Computed values

hydrogen at the (001) twist boundary (Σ5) of fcc copper, 1.56 solute atoms per nm² by RPBE (remark: the same calculation in r2SCAN missed its lab check) → segregation energy at the most favorable segregation site, referenced to the lowest-energy bulk Cu site (negative means segregation is favorable) -0.15 eV
4H-SiC, gallium substituting for silicon neighboring a silicon monovacancy, on the hexagonal site of Si and the quasi-cubic site of Si, net spin 3 μB at charge -2 and 2 μB at charge -3 by HISS (remark: the spin is unsure; the pair isn't bound at some charges; from an extrapolated curve; such barriers missed their lab check, and real ones can be far lower) → classical activation energy for electron capture at charge -2, from the CC diagram 0.04 eV
H2 adsorbed on Mo(321) with a precoverage of 3.6 N(CH3)2 nm⁻², 1.11 nm² cell by optB88-vdW//rev-vdW-DF2 (remark: the same calculation in rev-vdW-DF2 missed its lab check on clean surfaces; an adsorbed state may be short-lived; it may split as it lands) → adsorption energy ΔE_ads (exothermic negative) -0.28 eV, adsorption energy relative to that on the clean surface (positive = destabilized) 0.13 eV
non-crystalline Hf2Si2O5N2, one H2O molecule, at one cell's lowest site, centred 2.21 Å from the nearest atom of the undisturbed glass, closest contact H to O 1.48 Å by rev-vdW-DF2 on r²SCAN+rVV10 geometries (remark: not checked against measurements; a learned potential made the glass; for the intact gas, which may also react with the glass) → dissolution energy (referenced to the free gas, negative if favorable) -1.09 eV
CH2OH coadsorbed with acac on Ru(0001) (acac preadsorbed at 2.5 nm⁻²), 1.59 nm² cell, acac: acetylacetonate by RPBE//rev-vdW-DF2 (remark: the same calculation in rev-vdW-DF2 missed its lab check on clean surfaces; the clean surface's cell may differ in width) → adsorption energy relative to that on the clean surface (positive = destabilized) -0.01 eV
GaAs, palladium substituting for gallium, net spin 3 μB at charge 0 and 2 μB at charge -1 by DD-r²SCAN (remark: the spin is unsure) → ε(0/-) − Ev 0.58 eV, Ec − ε(0/-) 0.76 eV
β-Si3N4(0001) with 6.0 NH2 and 6.0 NH per nm², band of the bend of CH bonded to two C and Ru (mixed with the C-C stretch of CH bonded to two C and Ru; the 2nd highest in wavenumber of 4 such; one mode per cell) at the reacting site after the step N-H* + Ru(EtCp)(dmpd) → N-Ru(EtCp)* + Hdmpd (dmpd = 2,4-dimethylpentadienyl), 1.5 nm² cell by GGA-PBEsol (remark: such values missed their lab check in r2SCAN+rVV10; the product may have lower forms) → harmonic wavenumber 1205 1/cm
pristine W(110) surface, reaction Ni(CO)4 → Ni(CO)3* + CO* (dissociative adsorption), 1.13 nm² cell by r²SCAN+rVV10 (remark: this method missed its lab check on barriers; a lower path may exist) → Ea from the adsorbed state 0.20 eV, energy of the transition state above the separated reactants -5.00 eV, reverse activation energy 0.16 eV
HfO2 [Pca21], Mg on Hf's site next to interstitial H, charge 0, spin 1/2, about C1 symmetry, nucleus: O with 2 Hf at 2.00 to 2.09 Å and 1 Mg at 2.13 Å, 2.64 Å from the atom with the most spin by PBEsol on HSE06 geometries (remark: this charge is never the stable one; the electron may be partly the host's own) → ¹⁷O A_iso -8.12 MHz, ¹⁷O anisotropic hfi parameter (A∥ − a)/2 -17.7 MHz, nuclear quadrupole coupling constant of ¹⁷O -0.12 MHz, local spin population from Voronoi analysis 0.114 electrons
AlSb (F-43m) with 6.25% of the Sb atoms replaced by Ge (1.1×10²¹ cm⁻³), periodic array of neutral dopants, at the undoped r2SCAN+rVV10 lattice, no spin-orbit coupling by LAK on r²SCAN geometries (remark: not checked against measurements) → no. of itinerant holes per dopant atom 1
Sn adatom on Pt(100) by transition-state theory on RPBE with r²SCAN+rVV10's prefactor (remark: the same calculation in r2SCAN+rVV10 missed its lab check on barriers; the prefactor is assumed, and may be tenfold off) → per-path rate constant for adatom exchange with a surface atom at 25 °C 100 s⁻¹, per-path rate constant for adatom exchange with a surface atom at 100 °C 13000 s⁻¹, per-path rate constant for adatom exchange with a surface atom at 250 °C 3.1e+06 s⁻¹, per-path rate constant for adatom exchange with a surface atom at 400 °C 6.5e+07 s⁻¹
a-In–Ga–Zn–O with cation ratio In:Ga:Zn = 1:1:4, O atom (bonded to 1 In, 1 Ga and 2 Zn; 3.05 Å from the defect) at an O vacancy holding two H (charge +2; as one H on metal and a hydroxyl; the missing O was bonded to 2 In and 2 Zn; nearest metals In at 1.9 Å, Zn at 2.1 Å, Zn at 2.2 Å, Ga at 3.1 Å and In at 3.2 Å) by HSE06 on r²SCAN geometries (remark: such values missed their lab check; a learned potential made the glass) → ¹⁷O NMR quadrupolar coupling parameter C_Q 3.39 MHz
Bi_3 on single-layer MoSe2, unreacted with the surface by rev-vdW-DF2 (remark: the same calculation in r2SCAN+rVV10 missed its lab check) → energy difference between heaped or upright and flat-lying structures (former minus latter) 1.21 eV
sapphire (Al2O3), silicon substituting for aluminum, net spin 1 μB at charge 0 and 0 μB at charge -1, in a metastable form at charge 0 by r²SCAN + one-dimensional multiphonon theory with HSE06 coupling (remark: it has rearranged away from the named sites; one charge is never the lowest (negative U); near or past the s-wave limit, so it only shows fast capture; such values missed their lab check badly, and real capture can be far faster) → direct multiphonon-emission cross section for conduction-band electron capture at 300 K, q = 0 1.2e-13 cm²
clean β-Ga2O3(010), reaction GaCl3* + N2H4(g) → GaCl3(N2H4)* at a top Ga atom (originally bonded to 3 O), 1.37 nm² cell by rev-vdW-DF2//r²SCAN+rVV10 (remark: not checked against measurements; a state may be metastable; the surface is metastable, as it has a lower form) → reaction energy of ligand uptake -1.52 eV
one C atom on isolated graphene with one C6 ring removed and the dangling bonds of its 6 rim carbons each saturated by one H by r²SCAN+rVV10 (remark: not checked against measurements) → further energy gain over its best ordinary site (at a site where it displaces an atom of the sheet, at coarser settings) 3.20 eV
SiO2 on the polar faces of GaN, O vacancy (charge 0; 2.5 Å into the amorphous SiO2 from the interface at the Ga face (0001) of GaN; nearest its centre are Si at 1.4 Å, Si at 1.4 Å and O at 2.1 Å) in a stack by PBEsol on HSE06 geometries (remark: atoms' shifts narrowly missed their lab check; one small model of the interface) → defect-induced chemical shift of the silicon 2p binding energy (initial state, one atom, lower-valued of 2 environments at 1.4 Å from the defect centre) -0.31 eV, initial-state ΔBE(Si 2p) due to the defect (single atom, higher ΔBE of 2 site types 1.4 Å from defect center) -0.10 eV, defect-induced initial-state O 1s CLS of a single atom at 2.1 Å from the centre of the defect 0.49 eV, defect-induced initial-state O 1s CLS of a single atom at 2.2 Å from the centre of the defect 0.06 eV, defect-induced initial-state O 1s CLS of a single atom at 2.5 Å from the centre of the defect -0.07 eV, initial-state O 1s core-electron binding energy shift (ΔCEBE) induced by the defect on one atom lying 2.6 Å from its centre, the 3rd of 3 classes at that radius from highest to lowest value -0.10 eV
surface obtained by adding 4.8 H atoms per nm² to bare Al(111), recoil ejection of AlH from the surface, kick along the outward normal to the group AlH as a whole, which has 3 Al-Al and 2 Al-H bonds to the surface and whose Al lies 1.49 Å below the highest atom, 0.83 nm² cell at 0 K, one trajectory after a recoil of 1.689 eV, the departing fragment being the kicked atoms with any ligands that hung on them, less any that have broken away by r²SCAN molecular dynamics → kinetic energy associated with the fragment's normal velocity at 16.19 fs 1.11 eV, kinetic energy associated with the fragment's normal velocity at 40.39 fs 0.39 eV, kinetic energy associated with the fragment's normal velocity at 79.67 fs 0.11 eV, kinetic energy associated with the fragment's normal velocity at 148.91 fs 0.06 eV
Ge(111) with a monolayer of H (one on each outermost Ge atom), etch step (*Ge)GeHF2 + HF(g) → *GeH + GeHF3(g) (HF breaking the last Ge-Ge back bond), 1.25 nm² cell by HSE06-D3(BJ)//r²SCAN+rVV10 (remark: its k-points omit Γ, so the gap may be too wide) → calculated HOMO–LUMO gap of the thin slab before the step, including surface states 1.82 eV, slab valence band maximum (VBM) including surface states, relative to vacuum, before reaction -5.27 eV, energy of the lowest unoccupied state of the initial slab, referenced to vacuum -3.45 eV, calculated thin-slab band gap including surface states at the transition state 1.83 eV, calculated thin-slab band gap including surface states after the reaction step and removal of any gaseous product 1.82 eV, E_HOMO of the reacted slab (E_vac = 0, any gas product removed) -4.87 eV
rhombohedral perovskite LaAlO3, hafnium substituting for aluminum neighboring strontium substituting for lanthanum, charge 0, atom: O with 1 Al at 1.85 Å, 1 Hf at 2.01 Å, 3 La at 2.53 to 2.99 Å and 1 Sr at 2.79 Å, 2.0 Å from the defect by r²SCAN ΔSCF (remark: such values missed their lab check) → change in oxygen 1s binding energy from its perfect-crystal value 0.28 eV, initial-state contribution to the O 1s core-level shift relative to the perfect crystal 0.33 eV, final-state contribution to the O 1s core-level shift relative to the perfect crystal -0.05 eV
a-In–Ga–Zn–O with cation ratio In:Ga:Zn = 1:3:2, Ga atom (bonded to 5 O at 1.83 to 2.21 Å), defect-free, quenched sample 6 by r²SCAN (remark: such values missed their lab check; a learned potential made the glass) → ⁷¹Ga quadrupole coupling C_Q (eQV_zz/h) 11.4 MHz, quadrupolar asymmetry parameter ηQ 0.18
gas-phase TaH3(CH3O)2···AlH3 adduct formed prior to ligand exchange to TaH4(CH3O) and AlH2(CH3O), singlet by ωB97M-V//ωB97X-D3(BJ) (remark: not checked against measurements) → H_rel (298 K, separated reactants as zero) -160.3 kJ mol⁻¹
N on Si's site with added H near the interface of pseudomorphic Si0.75Ge0.25 on Si(001), 7.9 Å into the Si0.75Ge0.25 from interface 1 by HSE (remark: one site in one model; not checked against measurements) → energy required to remove the H atom to a free neutral atom at fixed defect charge +1 2.20 eV, energy required to remove the H atom to a free neutral atom at fixed defect charge -1 2.04 eV
amorphous Ga-Zn mixed oxide with a molar Ga-to-Zn ratio of 2:1, Ga atom (bonded to 4 O at 1.79 to 1.87 Å), defect-free, quenched sample 5 by r²SCAN (remark: such values missed their lab check; a learned potential made the glass) → ⁷¹Ga quadrupole coupling C_Q (eQV_zz/h) -19.9 MHz, quadrupolar asymmetry parameter ηQ 0.49